Computed values

## SiH2N(C(CH3)(NCH3))(CH3) adsorbed on Co/Si-terminated CoSi(100)
rev-vdW-DF2 results
minimum adsorbate–surface N–Co distance: 1.96 angstrom
minimum adsorbate–surface N–Si distance: 2.00 angstrom
minimum adsorbate–surface Si–Co distance: 2.18 angstrom
shortest Si(adsorbate)–Si(surface) bond length: 2.78 angstrom
max. C-N bond length (adsorbate): 1.49 angstrom
C–C bond length in the adsorbate: 1.50 angstrom